Simulation summary

Task: estimate the r²SCAN+rVV10 with HSE06 band edges result for Bi on Sb's site in Al2BiSb (space group I-42d) (in the growth that favours it most).
Answer: E_form at the VBM (q = 0) 0.23 eV

Q: What does r²SCAN with HSE06 band edges give for O-site Cl in BaHf(PO4)2 (space group C2/m) (Wyckoff position 4i (0.31, 0, 0.9), at the chemical potential limit that most favours the defect)?
A: The E_form at the VBM (q = +1) is -2.34 eV, the E_form at the VBM (q = 0) is 2.36 eV and the E_form at the VBM (q = -1) is 6.27 eV.

Q: What does r²SCAN+rVV10 with HSE06 band edges give for an interstitial H atom in Li2Ba2SbAs (space group P-6m2) (in the growth regime where the defect forms most readily)?
A: The E_form at the VBM (q = +1) is 0.65 eV and the E_form at the VBM (q = -1) is 1.46 eV.

Q: What does r²SCAN+rVV10 with HSE06 band edges give for an O monovacancy in tellurium dioxide (space group C2/c) (in the growth regime where the defect forms most readily)?
A: The E_form at the VBM (q = +2) is -1.66 eV, the E_form at the VBM (q = +1) is -0.05 eV, the E_form at the VBM (q = 0) is 1.31 eV, the E_form at the VBM (q = -1) is 4.59 eV and the E_form at the VBM (q = -2) is 7.32 eV.

Q: What does r²SCAN+rVV10 with HSE06 band edges give for a Sb monovacancy in SbSe2 (space group C2/m) (in the growth regime where the defect forms most readily)?
A: The E_form at the VBM (q = +3) is 0.36 eV, the E_form at the VBM (q = +1) is 0.35 eV, the E_form at the VBM (q = -1) is 1.75 eV and the E_form at the VBM (q = -3) is 2.52 eV.

Task: estimate the r²SCAN+rVV10 with HSE06 band edges result for Se-site F in BaIn2Se4 (space group Fddd) (Wyckoff site 32h, x = 0.0, y = 0.09, z = 0.25, growth conditions giving the lowest defect formation energy).
Answer: E_form at the VBM (q = +1) -0.04 eV and E_form at the VBM (q = -1) 3.43 eV

Task: estimate the r²SCAN+rVV10 with HSE06 band edges result for an interstitial H atom in Ba5SnTe6 (space group C2/m) (in the growth regime where the defect forms most readily).
Answer: E_form at the VBM (q = +1) 0.52 eV and E_form at the VBM (q = -1) 2.75 eV

Task: estimate the r²SCAN+rVV10 with HSE06 band edges result for Zn-site Al in BaCaZnP2 (space group Cmc2_1) (in the growth regime where the defect forms most readily).
Answer: E_form at the VBM (q = +1) -0.83 eV and E_form at the VBM (q = 0) 0.34 eV

Q: What does r²SCAN with HSE06 band edges give for an interstitial H atom in ZnGa4As4S (space group R3m) (in the growth regime where the defect forms most readily)?
A: The E_form at the VBM (q = +1) is 1.29 eV and the E_form at the VBM (q = -1) is 2.69 eV.

Q: What does r²SCAN with HSE06 band edges give for Sb-site N in orthorhombic zinc monoantimonide (space group Pbca) (in the growth regime where the defect forms most readily)?
A: The E_form at the VBM (q = 0) is 2.83 eV, the E_form at the VBM (q = -1) is 3.19 eV, the E_form at the VBM (q = -2) is 3.23 eV, the E_form at the VBM (q = -3) is 3.95 eV and the E_form at the VBM (q = -4) is 4.93 eV.

Task: estimate the r²SCAN with HSE06 band edges result for As on the O site in YZnAsO (space group P4/nmm) (in the growth regime where the defect forms most readily).
Answer: E_form at the VBM (q = +3) 3.77 eV, E_form at the VBM (q = +2) 3.60 eV, E_form at the VBM (q = +1) 3.55 eV, E_form at the VBM (q = 0) 4.38 eV and E_form at the VBM (q = -1) 5.51 eV

Task: estimate the r²SCAN+rVV10 with HSE06 band edges result for Er-site Tm in Er2MgSe4 spinel (in the growth regime where the defect forms most readily).
Answer: E_form at the VBM (q = 0) 0.00 eV

Task: estimate the r²SCAN with HSE06 band edges result for Li on Cd's site in CdSiP2 (space group I-42d) (in the growth that favours it most).
Answer: E_form at the VBM (q = 0) 1.23 eV and E_form at the VBM (q = -1) 1.27 eV

Task: estimate the r²SCAN with HSE06 band edges result for La-site Zr in BaLa2O4 (space group Fd-3m) (in the growth regime where the defect forms most readily) (remark: further charges may be stable).
Answer: E_form at the VBM (q = +1) -2.80 eV

Q: What does r²SCAN with HSE06 band edges give for an Al monovacancy in CdAl4As4Se (space group R3m) (3a site (0, 0, 0.59), most favorable growth conditions for the defect) (remark: further charges may be stable)?
A: The E_form at the VBM (q = +1) is 2.44 eV, the E_form at the VBM (q = 0) is 2.99 eV, the E_form at the VBM (q = -1) is 3.73 eV, the E_form at the VBM (q = -2) is 4.54 eV and the E_form at the VBM (q = -3) is 6.15 eV.

Task: estimate the r²SCAN with HSE06 band edges result for Cl on S's site in Cd3BeS4 (space group I-42m) (in the growth that favours it most).
Answer: E_form at the VBM (q = +1) -1.36 eV, E_form at the VBM (q = 0) 1.31 eV and E_form at the VBM (q = -1) 4.16 eV